First-principles data

ferroelectric orthorhombic HfO$_2$, pair made of Zr replacing Hf and Sc replacing Hf, charge 0, spin 1/2, about C1 symmetry, nucleus: O with 3 Hf at 2.04 to 2.16 Å, 2.74 Å from the atom with the most spin; HSE06 (remark: the electron may be partly the host's own); isotropic ¹⁷O HFCC: -5.24 MHz; anisotropic ¹⁷O hyperfine coupling constant b (A∥ = a + 2b): -4.84 MHz; ¹⁷O nuclear quadrupole coupling e²Qq/h: 2.37 MHz; EFG asymmetry parameter η: 0.68; integrated spin magnetization in the atom's Voronoi volume: 0.025 electrons; atomic s spin population ρ$_s$ (PAW sphere): 0.001 electrons